Relaxed structures from a DFT study of Ca on Si's site in SiC (P63mc); 4H polytype, on the Si site with 4 C at 1.88 to 1.89 Å

They can include metastable forms, forms that only their symmetry keeps from distorting, and reference structures, such as a clean host or a free molecule. Many lattices were held, and may come from another functional. Learned potentials proposed many of the starting structures, and made any amorphous part.

A supercell with the defect (80 C, 1 Ca and 79 Si atoms, charge -2), relaxed in r2SCAN:
160
Lattice="-6.1558 10.6622 0 7.6948 -2.6655 -10.0772 -12.3116 -5.3311 0" pbc="T T T"
Si -6.153 -5.301 -10.073
Si -3.11 -5.329 -10.076
Si -9.2 -0.001 -10.075
Si -6.161 -0.03 -10.075
Si 0.004 0.001 -10.073
Si 4.609 2.653 -10.076
C -6.158 -5.322 -8.183
C -3.086 -5.331 -8.186
C -7.697 -2.668 -8.185
C -4.617 -2.662 -8.19
C -1.538 -2.666 -8.19
C 1.541 -2.667 -8.193
C 4.619 -2.666 -8.191
C -9.226 -0.002 -8.184
C -6.158 -0.007 -8.184
C -3.076 0.003 -8.188
C 0.005 0.003 -8.183
C 3.075 -0.003 -8.193
C -10.772 2.665 -8.188
C -7.695 2.665 -8.195
C -4.617 2.667 -8.198
C -1.538 2.671 -8.192
C 1.537 2.668 -8.19
C -6.157 5.33 -8.198
C 0.003 5.333 -8.189
C -3.077 5.332 -7.883
Si -4.621 -6.221 -7.558
Si -6.154 -3.55 -7.551
Si -3.079 -3.552 -7.557
Si 0.009 -3.56 -7.566
Si -7.695 -0.891 -7.553
Si -4.613 -0.888 -7.555
Si -1.536 -0.886 -7.562
Si 1.537 -0.897 -7.559
Si 4.613 -0.895 -7.564
Si -9.232 1.778 -7.56
Si -6.15 1.781 -7.568
Si -3.078 1.791 -7.566
Si -0.008 1.782 -7.559
Si 3.07 1.772 -7.563
Si -7.689 4.446 -7.568
Si 1.535 4.448 -7.559
Si -0.005 7.106 -7.558
Si -4.609 4.448 -7.523
Si -1.546 4.45 -7.518
Si -3.077 7.099 -7.519
C -7.701 -6.217 -5.671
C -9.243 -3.559 -5.672
C -3.081 -3.551 -5.663
C -6.153 -3.549 -5.658
C -10.766 -0.888 -5.659
C -7.695 -0.891 -5.664
C -4.615 -0.889 -5.662
C -1.539 -0.888 -5.669
C 1.533 -0.887 -5.66
C -12.313 1.777 -5.656
C -9.234 1.777 -5.662
C -6.159 1.778 -5.675
C -3.079 1.789 -5.669
C -0.001 1.775 -5.66
C -10.777 4.442 -5.666
C -7.697 4.441 -5.676
C -6.147 7.103 -5.67
C -4.649 4.424 -5.624
C -1.504 4.427 -5.618
C -3.076 7.146 -5.62
Si -1.528 -2.671 -5.05
Si -9.228 5.329 -5.05
Si -3.078 5.332 -5.072
Si -6.166 -5.333 -5.049
Si -7.704 -2.672 -5.047
Si -4.614 -2.662 -5.002
Si -12.303 -0.001 -5.021
Si -9.229 0 -5.034
Si -6.154 0.007 -5.049
Si -3.077 0.013 -5.05
Si -0.003 -0.001 -5.036
Si 3.073 -0.003 -5.04
Si -13.851 2.674 -5.024
Si -10.774 2.668 -5.034
Si -7.692 2.668 -5.042
Si -4.624 2.663 -5.028
Si -1.534 2.665 -5.024
Si 1.536 2.665 -5.038
Si -6.162 5.326 -5.028
Si -4.616 8.002 -5.024
C -9.24 -5.336 -3.152
C -10.781 -2.666 -3.151
C -7.718 -2.678 -3.182
C -6.155 0.019 -3.182
C -3.076 0.023 -3.182
C -7.692 2.666 -3.156
C -12.332 5.318 -3.182
C -9.215 5.322 -3.184
C -3.078 5.329 -3.159
C -7.674 7.986 -3.182
C -4.616 -2.665 -3.102
C -12.303 0.006 -3.136
C -9.231 0 -3.144
C -0.005 -0.003 -3.144
C -13.844 2.663 -3.141
C -10.768 2.669 -3.144
C -4.618 2.661 -3.142
C -1.54 2.664 -3.14
C -6.158 5.332 -3.142
C -4.617 7.997 -3.14
Si -10.777 -4.444 -2.517
Si -7.693 -4.444 -2.529
Si -12.316 -1.774 -2.514
Si -9.238 -1.782 -2.511
Si -6.211 -1.749 -2.525
Si -3.019 -1.744 -2.525
Si -13.855 0.884 -2.518
Si -10.767 0.893 -2.508
Si -7.687 0.892 -2.512
Si -4.615 0.88 -2.524
Si -1.542 0.892 -2.506
Si -15.385 3.549 -2.515
Si -12.311 3.553 -2.506
Si -9.225 3.559 -2.512
Si -6.155 3.553 -2.517
Si -3.08 3.555 -2.52
Si -10.773 6.158 -2.526
Si -7.698 6.224 -2.525
Si -4.613 6.217 -2.52
Si -6.154 8.88 -2.507
C -6.461 -1.61 -0.755
C -2.758 -1.594 -0.756
C -10.777 5.868 -0.756
C -10.771 -4.441 -0.623
C -12.324 -1.757 -0.621
C -9.305 -1.782 -0.62
C -13.864 0.867 -0.622
C -10.773 0.892 -0.618
C -7.712 0.933 -0.619
C -4.615 0.879 -0.63
C -1.505 0.952 -0.613
C -12.342 3.494 -0.616
C -9.2 3.517 -0.619
C -15.367 3.55 -0.621
C -6.152 3.557 -0.622
C -3.087 3.552 -0.622
C -13.849 6.218 -0.635
C -7.697 6.226 -0.63
C -4.612 6.218 -0.621
C -6.082 8.881 -0.615
Ca -10.766 7.998 -0.077
Si -12.306 -5.33 -0.003
Si -7.736 -2.64 -0.028
Si -12.311 0.007 -0.001
Si -9.235 0.001 -0.005
Si -6.195 0.008 -0.024
Si -3.028 0.021 -0.022
Si -10.767 2.668 -0.003
Si -4.621 2.654 -0.006
Si -15.381 5.333 -0.008
Si -12.307 5.281 -0.026
Si -9.242 5.292 -0.023
Si -6.162 5.337 -0.006
Si -7.649 8.028 -0.021
